compound  symmetry  system  method  complexity factor (n-type, 10²⁰ carriers/cm³, 300 K)  ratio of the maximum n-type power factor along the best axis to the worst-axis power factor at the same carrier concentration and 300 K  p-type Fermi surface complexity factor N$_{v}$*K* at 10²⁰ cm⁻³ and 300 K  peak σS² along the most favourable axis relative to σS² along the least favourable axis at equal p-type doping (300 K)
Cs$_{3}$Au$_{3}$Bi$_{2}$  R$\bar{3}$m  temperature: 300, doping: 20  r²SCAN  1.4  2.3  4.7  2.5